When Al2Ga2As3P in Fmm2 is calculated with DFT (PBEsol), the highest zone-centre vibration of the computed cell is 411.4 cm⁻¹ and the energy of mixing from GaAlP2 and GaAlAs2 in the P-4m2 structure is 3.388 meV/atom.